| formula | symmetry | system | theory | energy relative to the Cm order with 46% unlike pairs [meV/atom] |
|---|---|---|---|---|
| CdHgZn2S4 | P1 | P1 order with 54% unlike pairs | PET-OMat-S (machine-learned potential) | -19.90 |